DFT results

ordered In$_{0.25}$Al$_{0.5}$Ga$_{0.25}$P$_{0.5}$Sb$_{0.5}$ (space group Pm, #6) was studied in HSE06 hybrid DFT, where its electron band mass equals 0.17 m_0.

ordered Hg$_{0.75}$Mg$_{0.25}$S (space group P$\bar{4}$3m, #215) was studied in rSCAN, where its electron band mass equals 0.10 m_0.

Within DFT (PBEsol), B$_{2}$Ga$_{2}$Al$_{3}$As$_{7}$ (space group R3m, #160) (remark: doubtful: the gap is so narrow that the bands may be inverted) is found to have an electron band mass of 0.09 m_0.

TiTeHI (space group R3m, #160) was studied in rVV10, where its electron band mass equals 0.89 m_0.

Within DFT-LDA, Rb$_{2}$TiBr$_{2}$Cl$_{4}$ (space group I4/mmm, #139) (remark: doubtful) is found to have an electron band mass of 2.05 m_0.

Within DFT (PBEsol), LiCdIrH6 (space group F-43m) is found to have an electron band mass of 0.54 m_0.

SrCa$_{2}$Cd$_{3}$Se$_{6}$ (space group C2, #5) was studied in r2SCAN meta-GGA, where its electron band mass equals 0.18 m_0.

Hf3ZrO8 (space group P-43m) was studied in DFT (PBEsol), where its electron band mass equals 0.96 m_0.

Rb$_{2}$LaScS$_{4}$ (space group P$\bar{3}$m1, #164) was studied in DFT (PBEsol), where its electron band mass equals 0.73 m_0.

AuRhO$_{2}$ (space group P6$_{3}$/mmc, #194) was studied in DFT-LDA, where its electron band mass equals 0.53 m_0.

ordered Hg$_{0.5}$Zn$_{0.5}$Se$_{0.5}$Te$_{0.5}$ (space group Cc, #9) was studied in AK13, where its electron band mass equals 0.11 m_0.

Within TASK, ordered Mg$_{0.5}$Zn$_{0.5}$ThN$_{2}$ (space group Pmm2, #25) is found to have an electron band mass of 0.34 m_0.

Within r2SCAN meta-GGA, ordered Mg$_{0.5}$Hg$_{0.5}$S$_{0.75}$Se$_{0.25}$ (space group R3m, #160) is found to have an electron band mass of 0.12 m_0.

Al$_{2}$B$_{2}$PAs$_{3}$ (space group Cm, #8) was studied in mBJ, where its electron band mass equals 0.31 m_0.

Within r2SCAN meta-GGA, K2PtP2 (space group Cmcm) (remark: doubtful) is found to have an electron band mass of 0.86 m_0.

Within mTASK, In3BP2As2 (space group Amm2) (remark: doubtful: the gap is so narrow that the bands may be inverted) is found to have an electron band mass of 0.07 m_0.

Sr$_{2}$CaO$_{3}$ (space group P$\bar{3}$m1, #164) was studied in HLE17, where its electron band mass equals 0.61 m_0.

Within DFT (PBEsol), NaAg$_{3}$TiS$_{4}$ (space group P$\bar{4}$3m, #215) is found to have an electron band mass of 0.63 m_0.

Within mBJ, K$_{6}$O$_{2}$S (space group P$\bar{3}$1m, #162) is found to have an electron band mass of 0.61 m_0.

Hf$_{3}$TeSe$_{8}$ (space group R$\bar{3}$m, #166) was studied in r²SCAN+rVV10, where its electron band mass equals 0.47 m_0.

ordered Mg$_{0.25}$Cd$_{0.25}$Hg$_{0.5}$S (space group P3m1, #156) was studied in DFT (PBEsol), where its electron band mass equals 0.06 m_0.

Within r2SCAN meta-GGA, Pb6SeSTe4 (space group #12) (remark: doubtful) is found to have an electron band mass of 0.15 m_0.

Cs$_{2}$ZrBr$_{5}$I (space group I4mm, #107) was studied in DFT (PBEsol) (remark: doubtful), where its electron band mass equals 1.35 m_0.

Al$_{5}$P$_{3}$Se$_{3}$ (space group Pmm2, #25) was studied in HLE16, where its electron band mass equals 0.55 m_0.

CuCd$_{2}$GaS$_{4}$ (space group I$\bar{4}$, #82) was studied in HSE06 hybrid DFT, where its electron band mass equals 0.17 m_0.

Na2La2SeS3 (space group Cm) was studied in DFT (PBEsol) (remark: doubtful), where its electron band mass equals 0.63 m_0.

Within HSE06 hybrid DFT, InAl4N5 (space group Imm2) is found to have an electron band mass of 0.30 m_0.

Within PBEsol+D3(BJ), Zn7S6Se (space group R3m) is found to have an electron band mass of 0.16 m_0.

Within DFT-LDA, Cs$_{2}$LiInF$_{6}$ (space group P$\bar{3}$m1, #164) is found to have an electron band mass of 0.55 m_0.

RbN$_{3}$ (space group P4/mmm, #123) was studied in DFT-LDA, where its electron band mass equals 0.68 m_0.

CaGeTe$_{2}$ (space group R$\bar{3}$m, #166) was studied in WC, where its electron band mass equals 0.18 m_0.

CaHgZn2Te4 (space group I-4) was studied in r2SCAN meta-GGA, where its electron band mass equals 0.13 m_0.